EAM (force field) predicts that ordered TaW0.5Mo0.5Co4 in P3m1, No. 156 (remark: without LO-TO splitting) has an ω_max(Γ) of 411 1/cm.
PET-MAD-S 1.6 (machine-learned potential) predicts that Sn3Pb3STe5 in Cm, No. 8 has a volume of 33 Å³/atom.
r2SCAN+D3(BJ) gives C6H9N3S2 in P2_1, No. 4 (+1.2% biaxial strain in the (001) plane) an E(ε) − E(0) of 0.216 meV per atom and an average in-plane stress (σxx + σyy)/2 (tensile > 0) of 0.203 GPa.
SevenNet-0 (machine-learned potential) predicts that Sc2BiSbO6 in R3, No. 146 has a Voigt–Reuss–Hill shear modulus of 33.15 GPa, an isotropic Young's modulus in the Voigt–Reuss–Hill (VRH) scheme of 81.36 GPa, an elastic stiffness constant C11 of 137.5 GPa, an elastic stiffness constant C12 of 58.38 GPa, an elastic stiffness constant C13 of 8.14 GPa and an elastic stiffness constant C33 of 69.34 GPa.
r2SCAN+SOC predicts that HfMoW2Si4 in Pmmm, No. 47 has a D(E) averaged from about 0.2 eV below to about 0.2 eV above EF of 0.531 states/eV per atom.
DFT-LDA gives Al2CoCu2 in I4/mmm, No. 139 a magnetization M of 0.0 μB per atom.
r2SCAN meta-GGA predicts that Pd3Co2AgIn2 in R3m, No. 160 has a largest on-site spin moment of 2.155 μ_B.
PBEsol+DMFT gives Al2HfVN4 in R3m, No. 160 a calculated E_gap of 0.0 eV.
r2SCAN meta-GGA gives FeGaAl in Pmmm, No. 47 (remark: doubtful) a volume of 15 Å³/atom.
DFT-LDA gives Na3Ga in P4/mmm, No. 123 a volume of 27 Å³/atom.
r2SCAN meta-GGA gives CaAl2P2 in P6_3/mmc, No. 194 an elastic stiffness constant C13 of 35.13 GPa, an elastic stiffness constant C33 of 142.7 GPa, an elastic stiffness constant C44 of 46.63 GPa, a Poisson's ratio from the Hill-averaged bulk and shear moduli of 0.212, a longitudinal sound velocity vl (polycrystalline) of 7.680 km/s and a transverse wave speed cT in a polycrystalline solid of 4.640 km/s.
PET-OMAD-S (machine-learned potential) predicts that Mg2InSbO6 in R3, No. 146 has a volume of 11 Å³/atom.